Simulation summary

- orthorhombic Ag$_5$Ba$_3$ (#63): MACE-MPA-0 (machine-learned potential) lowest optical phonon frequency at Γ (imaginary shown as negative) 23.16 1/cm
- orthorhombic AgRb$_2$Br$_3$ (#62), Pt on the Ag site, 1/8 substitution: HSE06 calculated energy separation between the highest filled and lowest empty states 2.042 eV, total magnetic moment per cell 1 μ_B, maximum local spin moment 0.708 μ_B
- orthorhombic VTiO$_4$ (#51), (100) facet, 3.8 Å slab: r²SCAN+D3(BJ)-ATM surface energy σ 0.7 J m⁻²
- BaRu4Sb12 (Im-3), Pt substituting for Ru, 1 in 8: HSE06 (remark: doubtful: it includes the strain energy of another functional's geometry) ΔE$_{sub}$ -1.7 eV
- monoclinic TiZrHf$_2$Se$_8$ (#10): r²SCAN+D3(BJ) V/N 25 Å³ per atom
- Na2HgBr4 (Cmmm), neutral Br vacancy (4-fold site), 28-atom cell, from the pure elements: PBEsol defect formation enthalpy ΔH$_f$ 2.3 eV
- hexagonal AlCo$_6$Ta (#187), neutral antisite Al on the Co sublattice (site 2 of 2), 24-atom supercell, elemental reference states: PBEsol defect formation enthalpy ΔH$_f$ -0.6 eV
- monoclinic Sn$_9$Ge$_3$Si$_8$ (#5): PBEsol (remark: doubtful: it relaxed to a cell whose proportions differ from the given one's by over 8%) formation energy referenced to the Imm2 phases of Ge$_3$Si$_2$ and Sn$_3$Si$_2$ 12.16 meV per atom
- monoclinic Bi$_3$Pd$_2$Sr$_2$ (#12), (100) facet, 10.6 Å slab: PBEsol work function φ 3.1 eV
- trigonal ZnTi$_3$CN (#164), Se on the C site, 1/8 substitution: GAM electronic DOS in a window of about ±0.4 eV centered on the Fermi energy 0.492 states/eV per atom
- rhombohedral TiZr$_3$Te$_8$ (#166), sheet, 1L nanosheet: rVV10 cleavage energy 0.4 J m⁻²
- hexagonal Ag$_6$La$_2$Ca (#191), neutral Ag self-interstitial, 27-atom supercell, elemental reference states: r²SCAN+SOC defect formation enthalpy ΔH$_f$ 0.3 eV
- cubic Ni (#225), neutral single vacancy, 27 atoms/cell: PBEsol electronic DOS in a window of about ±0.4 eV centered on the Fermi energy 1.550 states/eV per atom, electron spin polarization in an energy window around E$_F$ -63.89 %, total magnetic moment per cell 16.11 μ_B, maximum local spin moment 0.655 μ_B
- monoclinic Ge$_2$PtSe$_2$Te$_2$ (#12), sheet, 2 ML: r²SCAN+rVV10 ionization potential 5.5 eV
- triclinic Nb$_2$TiAs (#1), neutral vacancy on the Nb sublattice (14-fold site), 32-atom supercell, elemental reference states: r²SCAN+SOC (remark: doubtful: it includes the strain energy of another functional's geometry) defect formation enthalpy ΔH$_f$ 3.0 eV
- rhombohedral Al$_7$P$_4$Sb$_3$ (#146): r²SCAN lattice parameter along the a axis 10.78 Å, lattice parameter c 9.988 Å, density 3.361 g/cm3, nearest-neighbor distance averaged over all atoms 2.439 Å, average distance d$_{avg}$ from Sb to the 4 nearest atoms 2.640 Å
- Pt3TeS5 (Cm), sheet, 1 layer: rVV10 enthalpy of formation -0.3 eV atom⁻¹
- NaTl2CrCl6 (P-3m1), (10-10) surface, 6.0 Å film: r²SCAN surface energy σ 0.1 J m⁻²
- CrB-type TaB, (100) facet, 4.9 Å slab: PET-OMat-S (machine-learned potential) surface energy σ 3.8 J m⁻²
- orthorhombic Ni$_6$PdPt (#25): r²SCAN V/N 12 Å³ per atom
- monoclinic Cu$_4$Pd (#12), neutral B interstitial, Pd-rich limit, 30-atom supercell: r²SCAN defect formation enthalpy ΔH$_f$ 1.4 eV
- monoclinic MoCa$_2$O$_5$ (#5), (100) facet, 12.9 Å slab: LAK (remark: doubtful: it includes the strain energy of another functional's geometry) surface energy σ 1.2 J m⁻²
- InGa4BAs6 (P-4m2), neutral As vacancy (next to 2 B and 2 Ga), 24-atom cell, from the pure elements: r²SCAN+rVV10 defect formation enthalpy ΔH$_f$ 3.4 eV
- monoclinic NiSr$_2$Ge$_2$ (#12), (010) facet, 8.6 Å slab: r²SCAN nearest-neighbor distance averaged over all atoms 2.650 Å, separation of the film's two opposite outermost atomic planes 6.764 Å, minimum interatomic distance 2.267 Å
- tetragonal Au$_2$Ir$_6$TaY$_7$ (#139), intermediate pair: r²SCAN+SOC electronic DOS in a window of about ±0.4 eV centered on the Fermi energy 0.562 states/eV per atom
- monoclinic SnGe$_4$O$_9$ (#5), neutral Cu interstitial, 28 atoms/cell: r²SCAN total magnetic moment per cell 0.999 μ_B, maximum local spin moment 0.180 μ_B
- TlSbTeO6 (P312), (11-20) surface, 10.6 Å film: SevenNet-0 (machine-learned potential) surface energy σ 0.7 J m⁻²
- hexagonal AlNiTh (#189), (10$\bar{1}$0) facet, 18.0 Å slab: r²SCAN nearest-neighbor distance averaged over all atoms 2.695 Å, separation of the film's two opposite outermost atomic planes 17.02 Å, minimum interatomic distance 2.502 Å
- monoclinic Ti$_2$Te$_3$ (#12), (100) facet, 12.0 Å slab: HSE06 (remark: doubtful: it includes the strain energy of another functional's geometry) surface energy σ 0.1 J m⁻²
- tetragonal Hf$_3$Si$_2$ (#127), Be on the Si site, 1/12 substitution: r²SCAN+D3(BJ) electronic DOS in a window of about ±0.4 eV centered on the Fermi energy 0.636 states/eV per atom
- tetragonal In$_2$CuAu$_9$ (#123), neutral Au self-interstitial, 24 atoms/cell: r²SCAN maximum displacement of a host atom from its unrelaxed position 2.812 Å
- monoclinic TlNa$_2$As (#11), Li on the Na site (next to 4 As, 5 Na and 3 Tl), 1/24 substitution: HSE06 (remark: doubtful: it includes the strain energy of another functional's geometry) ΔE$_{sub}$ -0.2 eV